Computed values

## SrNb2C2 (space group P2/m), -1% biaxial strain in the (001) plane
r2SCAN results
unit-cell parameter a: 4.983 Å
lattice parameter b: 3.236 Å
unit cell dimension c: 5.818 Å
mass density: 5.692 g cm⁻³
average nearest-neighbor distance ⟨dNN⟩: 2.219 Å
minimum distance from Sr to its nearest neighbors: 2.909 Å

## VNbO4 (space group P21, monoclinic), antiferromagnetic order between adjacent (001) planes
PBE results
unit-cell parameter a: 5.598 Å
lattice parameter b: 4.733 Å
unit cell dimension c: 5.616 Å
mass density: 5.139 g cm⁻³
average nearest-neighbor distance ⟨dNN⟩: 1.965 Å